Formula  Case  Method  Remark  O 1s BE shift vs. mean O BE of the defect-free film [eV]
InGaZnO4 (amorphous, quench rate = 3 K/ps)  O atom (of a hydroxyl; neighbours Ga at 1.88 Å (which has 4 O), In at 2.18 Å (6 O); H at 0.997 Å; 1.0 Å from the defect) at interstitial H (charge +1; as a hydroxyl; nearest metals Ga at 2.3 Å, In at 2.5 Å, In at 2.8 Å, In at 3.1 Å and Zn at 3.2 Å)  HSE06 ΔSCF on r²SCAN geometries  a learned potential made the glass; without the cell's charged background, about 0.2 eV higher per unit of positive charge  1.26